Simulation summary

[HSE06+BSE] GaAlSe₂ [P-6m2]: optical transition energy (median) = 4.990 eV
[r2SCAN0] Mg2TiO4 [Imma], -1.6% biaxial strain in the (010) plane: calculated minimum vertical band gap = 6.202 eV
[HSE] Mo4Ru6CoNi [Cm], -1.5% uniaxial strain along [001]: electronic density of states near the Fermi level (within about 0.4 eV) = 0.723 states/eV per atom
[HSE] Ag7Al [I4/mmm] (remark: doubtful: it includes the strain energy of another functional's geometry): formation energy from the elements = -0.02 eV atom⁻¹
[r²SCAN] Nb₂Ti₄Ta₃ [P-3m1], in the Nb₂Ti₄Mo₃ lattice: electronic density of states near the Fermi level (within about 0.2 eV) = 1.528 states/eV per atom
[PET-MAD-S 1.6 (machine-learned potential)] SrMg₂Au₂In₂ [R-3m]: G_Hill = 18.35 GPa, Hill Young's modulus E_H = 48.90 GPa, second-order elastic constant C11 = 116.0 GPa, second-order elastic constant C12 = 42.90 GPa, second-order elastic constant C13 = 25.00 GPa, second-order elastic constant C33 = 55.63 GPa
[MACE-MPA-0 (machine-learned potential)] Ba₂TlPCl₂ [P-6m2], +1.5% (0001) biaxial strain: strain energy = 2.502 meV/atom, average in-plane stress (tensile positive) = 0.719 GPa
[DD-RSH-CAM] cadmium hafnate (CdHfO₃) [R-3], in the CaHfO₃ lattice: calculated minimum vertical band gap = 5.736 eV
[DFT-LDA] Cd3SnSSe3 [Cm], on the lattice of Pb3SnSSe3: calculated band-gap energy = 0.38 eV
[r²SCAN] Y₃IrAl₃SnGe [P-6], uniaxial strain ε = -1.5% along [11-20]: a-axis length = 7.104 Å, lattice constant c = 4.279 Å, crystal density = 6.554 g cm⁻³, mean NN distance = 2.760 Å, minimum distance from Ge to its nearest neighbors = 2.772 Å, maximum first-shell bond length around germanium = 2.994 Å
[SCAN+rVV10] Cs₃FeO₄ [I4/mmm]: maximum atom-resolved spin moment = 3.017 μB
[DFT-LDA] C6H10ClNPbS2 [P-1]: harmonic average of the effective mass of holes over crystal directions = 2.804 m_e
[vdW-DF-cx] KRuF₂Cl₂ [P4/mmm]: magnetization M = 0.17 μB per atom
[PBEsol+D3(BJ)] SrSnO3 [Imma], +3.6% uniaxial strain along [010]: electron band mass = 0.35 m_e
[HSE] α-cristobalite silica, strained +3% in shear between [001] and [110]: calculated band-gap energy = 7.38 eV; vs expt.: unstrained SiO2 (amorphous, fused silica): band gap 9.0 eV (298 K)
[DFT-LDA] Mg₃Pt₃Al₂ [Immm] (remark: doubtful: it includes the strain energy of another functional's geometry): formation energy from the elements = -0.78 eV atom⁻¹
[GGA-PBEsol] Pb₂AlTaO₆ [Fm-3m]: lowest zone-center optical phonon frequency (negative if imaginary) = 23.27 cm-1, one-third of the trace of the high-frequency dielectric tensor = 6.582, lowest photon energy hν with α ≥ 10 μm⁻¹ = 3.725 eV, optical reflectance for 589 nm light = 23.01 %, 589 nm refractive index = 2.844, absorption index k at 589 nm = 0.000
[GGA-PBEsol] La₃Cu₂Ge₄ [C2/m], uniaxial strain ε = +1.2% along [100]: V/N = 21.8 Å³/atom
[PET-OMAD-S (machine-learned potential)] MgHg₂S₃ [Cm], atomic ordering with Cm symmetry: G_Hill = 15.59 GPa, Hill Young's modulus E_H = 42.87 GPa, ω_max(Γ) of the simulation cell = 337.8 cm-1, energy per atom referenced to the Cc atomic arrangement = 1.160 meV/atom, Poisson's ratio (Hill) = 0.375, aggregate compressional wave velocity V_P = 3.624 km s⁻¹
[AM05+SOC] Cr7Ni [Im-3m]: electronic density of states near the Fermi level (within about 0.2 eV) = 1.105 states/eV per atom, maximum atom-resolved spin moment = 0.404 μB, largest absolute orbital contribution to an atom's magnetic moment = 0.010 μB
[PET-OMat-S (machine-learned potential)] ZrTa₂Mo₂C₅ [C2/m], +1% (100) biaxial strain: V/N = 11.5 Å³/atom
[CHGNet 0.3.0 (machine-learned potential)] CaAg₂ [Imma], +2% (001) biaxial strain: strain energy = 1.512 meV/atom, average in-plane stress (tensile positive) = 0.484 GPa
[PBEsol+D3(BJ)] Cd₅ZnS₃Se₃ [P3m1]: electron band mass = 0.08 m_e
[r2SCAN+D4] Au5Cd [P-62m]: electronic density of states near the Fermi level (within about 0.2 eV) = 0.267 states/eV per atom